Formula	Symmetry	Case	Functional	Remark	Result
bixbyite yttrium oxide	-	nitrogen–nitrogen defect pair (NO–NO), charge +3, spin 1/2, about C1 symmetry, nucleus: N with 1 N at 1.18 Å and 3 Y at 2.42 to 2.95 Å, part of the defect and with the most spin	HSE06	-	isotropic ¹⁴N hfcc 8.59 MHz; ¹⁴N dipolar HFCC A_dip (A∥ = A_iso + 2A_dip) 23.9 MHz; quadrupolar coupling constant CQ for nitrogen-14 5.32 MHz; η_EFG 0.07; net unpaired spin inside the atomic Voronoi polyhedron 0.435 electrons; atomic s spin population ρs (PAW sphere) 0.008 electrons
wurtzite gallium nitride	P6_3mc, hexagonal	molybdenum in an interstitial position (Mo_i), charge +2, spin 1, about Cs symmetry, nucleus: N with 4 Ga at 1.99 to 2.06 Å and 1 Mo at 2.25 Å, 2.25 Å from the atom with the most spin, mean of 2 alike	DD-PBE0 on HSE06 geometries	-	isotropic ¹⁴N hfcc 1.66 MHz; ¹⁴N dipolar HFCC A_dip (A∥ = A_iso + 2A_dip) 1.29 MHz; quadrupolar coupling constant CQ for nitrogen-14 -0.60 MHz; net unpaired spin inside the atomic Voronoi polyhedron 0.059 electrons
wurtzite aluminum nitride	P6_3mc, hexagonal	oxygen–titanium defect pair (ON–TiAl), charge +1, spin 1/2, about Cs symmetry, nucleus: N with 3 Al at 1.88 to 1.89 Å and 1 Ti at 2.07 Å, 2.07 Å from the atom with the most spin	r2SCAN on HSE06 geometries	in a test radical the isotropic part was over 25% off the all-electron value	isotropic ¹⁴N hfcc -1.30 MHz; ¹⁴N dipolar HFCC A_dip (A∥ = A_iso + 2A_dip) 1.57 MHz
corundum (alumina)	-	nitrogen–zirconium defect pair (NO–ZrAl), charge +1, spin 1/2, about C1 symmetry, nucleus: N with 3 Al at 1.91 to 2.05 Å and 1 Zr at 2.18 Å, part of the defect and with the most spin	PBEsol on HSE06 geometries	-	isotropic ¹⁴N hfcc 17.8 MHz; ¹⁴N dipolar HFCC A_dip (A∥ = A_iso + 2A_dip) 33.6 MHz; quadrupolar coupling constant CQ for nitrogen-14 5.25 MHz; net unpaired spin inside the atomic Voronoi polyhedron 0.727 electrons
h-BN	P63/mmc	Be on B's site next to a vacancy of B, at the measured lattice, charge -1, spin 1/2, about C1 symmetry, nucleus: N with 1 B at 1.44 Å, 1 N at 1.59 Å and 1 Be at 1.75 Å, 2.66 Å from the atom with the most spin	HSE06	-	isotropic ¹⁴N hfcc 15.4 MHz; ¹⁴N dipolar HFCC A_dip (A∥ = A_iso + 2A_dip) 2.02 MHz; quadrupolar coupling constant CQ for nitrogen-14 7.01 MHz; η_EFG 0.02; net unpaired spin inside the atomic Voronoi polyhedron 0.036 electrons; atomic s spin population ρs (PAW sphere) 0.005 electrons
beta-silicon nitride	-	osmium replacing silicon (OsSi), charge +1, spin 1/2, about Cs symmetry, nucleus: N with 2 Si at 1.73 to 1.75 Å and 1 Os at 1.88 Å, 1.88 Å from the atom with the most spin, mean of 2 alike	PBEsol on HSE06 geometries	-	isotropic ¹⁴N hfcc 2.12 MHz; ¹⁴N dipolar HFCC A_dip (A∥ = A_iso + 2A_dip) 8.10 MHz; net unpaired spin inside the atomic Voronoi polyhedron 0.159 electrons
β-gallium oxide	-	chlorine–nitrogen defect pair (ClO–NO), charge +1, spin 1/2, on the O site with 3 Ga at a mean 1.91 Å and the O site with 3 Ga at a mean 1.87 Å, about C1 symmetry, nucleus: N with 3 Ga at 1.89 to 1.93 Å, part of the defect and with the most spin	HSE06	-	isotropic ¹⁴N hfcc 34.1 MHz; ¹⁴N dipolar HFCC A_dip (A∥ = A_iso + 2A_dip) 41.5 MHz; quadrupolar coupling constant CQ for nitrogen-14 4.16 MHz; η_EFG 0.14; net unpaired spin inside the atomic Voronoi polyhedron 0.888 electrons; atomic s spin population ρs (PAW sphere) 0.023 electrons
zinc-blende InP	F-43m	N on P's site next to a vacancy of P, charge 0, spin 1/2, about C1 symmetry, nucleus: N with 4 In at 2.22 to 2.25 Å, part of the defect, 2.25 Å from the atom with the most spin	HSE06	this charge is never the stable one	isotropic ¹⁴N hfcc 47.8 MHz; ¹⁴N dipolar HFCC A_dip (A∥ = A_iso + 2A_dip) 3.49 MHz; quadrupolar coupling constant CQ for nitrogen-14 -0.45 MHz; η_EFG 0.35; net unpaired spin inside the atomic Voronoi polyhedron 0.094 electrons; atomic s spin population ρs (PAW sphere) 0.016 electrons